compound; symmetry; system; method; remark; result
SnxS1−xO2 (x = 0.738); P42/mnm; random solid solution; r2SCAN; "The cell didn't keep the structure that is given, since its atoms lie 0.29 Å (rms) from their sites, so its values are those of a distorted form; Its mixing energy is beyond any such alloy's, so the calculation probably failed"; "average Sn–O bond length 2.09 Å; average S–O bond length 2.13 Å"
CdxRh1−xSe (x = 0.75); P63mc; random solid solution; r2SCAN+rVV10; "The cell didn't keep the structure that is given, since its atoms lie 0.40 Å (rms) from their sites, so its values are those of a distorted form; One of its two starts of the spins gave no result, and may have been far lower, so its energies are only upper limits"; "average Cd–Se bond length 2.65 Å; average Rh–Se bond length 2.43 Å"
GexV1−xS (x = 0.75); Pnma; random solid solution; r2SCAN+rVV10; The cell didn't keep the structure that is given, since its atoms moved up to 1.7 Å from their sites and it was strained by 5%, so its values are those of a distorted form; "average Ge–S bond length 2.60 Å; average V–S bond length 2.55 Å"
GexSn1−xTe (x = 0.244); Fm-3m; random solid solution; r2SCAN+rVV10; The cell didn't keep the structure that is given, since the atoms of one kind of site moved 0.12 Å together, so its values are those of a distorted form; "average Ge–Te bond length 3.09 Å; average Sn–Te bond length 3.17 Å"
Gd0.25Bi1.75Sn2O7; Fd-3m; random alloy; r2SCAN; The cell didn't keep the structure that is given, since the atoms of one kind of site moved 0.34 Å together, so its values are those of a distorted form; "average Gd–O bond length 2.49 Å; average Bi–O bond length 2.59 Å"
MoxPt1−xS2 (x = 0.65); R3m; random solid solution; r2SCAN+rVV10; The cell didn't keep the structure that is given, since its atoms moved up to 1.4 Å from their sites, so its values are those of a distorted form; "average Mo–S bond length 2.42 Å; average Pt–S bond length 2.57 Å"
VxRh1−xO2 (x = 0.75); Pmma; random solid solution; r2SCAN+U; The cell didn't keep the structure that is given, since the atoms of one kind of site moved 0.17 Å together, so its values are those of a distorted form; "average V–O bond length 1.93 Å; average Rh–O bond length 1.98 Å"
(CoxFe1−x)2MnAl (x = 0.25); Fm-3m; random solid solution; r2SCAN; The cell didn't keep the structure that is given, since it was strained by 9%, so its values are those of a distorted form; "average Co–Mn bond length 2.49 Å; average Co–Al bond length 2.49 Å; average Fe–Mn bond length 2.58 Å; average Fe–Al bond length 2.58 Å"
(YxSc1−x)2Si2O7 (x = 0.35); C2/m; random solid solution; r2SCAN; The cell didn't keep the structure that is given, since the atoms of one kind of site moved 0.12 Å together, so its values are those of a distorted form; "average Y–O bond length 2.26 Å; average Sc–O bond length 2.13 Å"
MgxSn1−xO (x = 0.631); Fm-3m; random solid solution; r2SCAN; "The cell didn't keep the structure that is given, since its atoms moved up to 1.9 Å from their sites and it was strained by 4%, so its values are those of a distorted form; The semilocal gap was 0.11 eV narrower at other k-points than at the end members' valleys, so the gap is too wide by about that"; "average Mg–O bond length 2.33 Å; average Sn–O bond length 2.76 Å"
Y1.5La1.5Ru; Pnma; random alloy; r2SCAN; The cell didn't keep the structure that is given, since the atoms of one kind of site moved 0.26 Å together, so its values are those of a distorted form; "average Y–Ru bond length 2.91 Å; average La–Ru bond length 2.88 Å"
Pb0.867Rh0.133Se; Fm-3m; random alloy; r2SCAN+rVV10; The cell didn't keep the structure that is given, since its atoms moved up to 1.2 Å from their sites, so its values are those of a distorted form; "average Pb–Se bond length 3.09 Å; average Rh–Se bond length 2.72 Å"
Ba5V2.5Cr2.5O14; P-3m1; random solid solution; r2SCAN+U; The cell didn't keep the structure that is given, since the atoms of one kind of site moved 0.15 Å together, so its values are those of a distorted form; "average V–O bond length 1.93 Å; average Cr–O bond length 1.93 Å"
Al2.5B1.5C3; R-3m; random solid solution; r2SCAN; The cell didn't keep the structure that is given, since its atoms moved up to 1.0 Å from their sites, so its values are those of a distorted form; "average Al–C bond length 1.97 Å; average B–C bond length 1.66 Å"
CdxSn1−xSe (x = 0.75); P63mc; random solid solution; r2SCAN+rVV10; The cell didn't keep the structure that is given, since its atoms moved up to 1.1 Å from their sites, so its values are those of a distorted form; "average Cd–Se bond length 2.65 Å; average Sn–Se bond length 2.89 Å"
BxMn1−xN (x = 0.933); P63/mmc; random solid solution; r2SCAN+rVV10; The cell didn't keep the structure that is given, since its atoms moved up to 1.2 Å from their sites and it was strained by 9%, so its values are those of a distorted form; "average B–N bond length 1.45 Å; average Mn–N bond length 1.88 Å"
Al3.778Bi0.222C3; R-3m; random solid solution; r2SCAN; The cell didn't keep the structure that is given, since its atoms moved up to 1.0 Å from their sites, so its values are those of a distorted form; "average Al–C bond length 2.06 Å; average Bi–C bond length 2.42 Å"
Sr1.125Ca1.875SiO; Pnma; random solid solution; r2SCAN+rVV10; The cell didn't keep the structure that is given, since the atoms of one kind of site moved 0.30 Å together, so its values are those of a distorted form; "average Sr–O bond length 2.50 Å; average Ca–O bond length 2.38 Å"
PbxY1−xTe (x = 0.733); Fm-3m; random solid solution; r2SCAN+rVV10; The cell didn't keep the structure that is given, since its atoms moved up to 1.7 Å from their sites, so its values are those of a distorted form; "average Pb–Te bond length 3.33 Å; average Y–Te bond length 3.16 Å"
V0.875Sn0.125O2; Pmma; random alloy; r2SCAN+U; The cell didn't keep the structure that is given, since the atoms of one kind of site moved 0.20 Å together, so its values are those of a distorted form; "average V–O bond length 1.94 Å; average Sn–O bond length 2.03 Å"
Mn0.5Ga0.5Ni; Pm-3m; random alloy; r2SCAN; The cell didn't keep the structure that is given, since it was strained by 7%, so its values are those of a distorted form; "average Mn–Ni bond length 2.53 Å; average Ga–Ni bond length 2.50 Å"
Cd0.879Pb0.121Te; F-43m; random alloy; r2SCAN+rVV10; The cell didn't keep the structure that is given, since its atoms moved up to 1.0 Å from their sites and it was strained by 4%, so its values are those of a distorted form; "average Cd–Te bond length 2.83 Å; average Pb–Te bond length 3.10 Å"
Zn0.857Pb0.143Se; F-43m; random alloy; r2SCAN; The cell didn't keep the structure that is given, since its atoms moved up to 1.3 Å from their sites, so its values are those of a distorted form; "average Zn–Se bond length 2.47 Å; average Pb–Se bond length 2.91 Å"
SrHfxSn1−xO3 (x = 0.25); I4/mcm; random solid solution; r2SCAN; The cell didn't keep the structure that is given, since the atoms of one kind of site moved 0.32 Å together, so its values are those of a distorted form; "average Hf–O bond length 2.07 Å; average Sn–O bond length 2.06 Å"
CdxGe1−xSe (x = 0.75); P63mc; random solid solution; r2SCAN+rVV10; The cell didn't keep the structure that is given, since its atoms moved up to 1.9 Å from their sites and it was strained by 5%, so its values are those of a distorted form; "average Cd–Se bond length 2.66 Å; average Ge–Se bond length 2.72 Å"
GaxP1−xN (x = 0.633); P63mc; random solid solution; r2SCAN; "The cell didn't keep the structure that is given, since its atoms moved up to 2.7 Å from their sites, so its values are those of a distorted form; Its mixing energy is beyond any such alloy's, so the calculation probably failed"; "average Ga–N bond length 1.98 Å; average P–N bond length 1.66 Å"
Pb0.233Y0.767Te; Fm-3m; random alloy; r2SCAN+rVV10; The cell didn't keep the structure that is given, since its atoms moved up to 2.3 Å from their sites, the atoms of one kind of site moved 0.50 Å together and it was strained by 5%, so its values are those of a distorted form; "average Pb–Te bond length 3.72 Å; average Y–Te bond length 3.21 Å"
InxBi1−xN (x = 0.633); P63mc; random solid solution; r2SCAN; The cell didn't keep the structure that is given, since its atoms moved up to 1.6 Å from their sites, so its values are those of a distorted form; "average In–N bond length 2.18 Å; average Bi–N bond length 2.44 Å"
BxAl1−xN (x = 0.946); P63/mmc; random solid solution; r2SCAN+rVV10; The cell didn't keep the structure that is given, since its atoms moved up to 1.0 Å from their sites, so its values are those of a distorted form; "average B–N bond length 1.45 Å; average Al–N bond length 1.77 Å"
Ti0.5Re0.5; P63/mmc; random alloy; r2SCAN; The cell didn't keep the structure that is given, since the atoms of one kind of site moved 0.41 Å together, its atoms lie 0.37 Å (rms) from their sites and it was strained by 11%, so its values are those of a distorted form; "average Ti–Ti bond length 2.89 Å; average Ti–Re bond length 2.82 Å; average Re–Re bond length 2.84 Å"
(LaxBi1−x)2Sn2O7 (x = 0.65); Fd-3m; random solid solution; r2SCAN; The cell didn't keep the structure that is given, since the atoms of one kind of site moved 0.21 Å together, so its values are those of a distorted form; "average La–O bond length 2.56 Å; average Bi–O bond length 2.58 Å"
(GaxAg1−x)2O3 (x = 0.75); C2/m; random solid solution; r2SCAN; The cell didn't keep the structure that is given, since its atoms moved up to 0.9 Å from their sites, so its values are those of a distorted form; "average Ga–O bond length 1.95 Å; average Ag–O bond length 2.15 Å"